DFT results

[DFT (PBEsol)] α-cristobalite SiO2(101) with 4.9 single silanols per nm², band of the C-O stretch of CO bonded to Ru (the higher in wavenumber of 2 such; one mode per cell) at the reacting site before the step O-Ru(C5H5)(CO)2* + H2O → O-Ru(OH)(CO)2* + CpH (earlier: RuCpEt(CO)2 binds at O-H and loses Et as C2H6), 1.6 nm² cell (remark: such values missed their lab check in r2SCAN+rVV10): harm. freq. = 2063 1/cm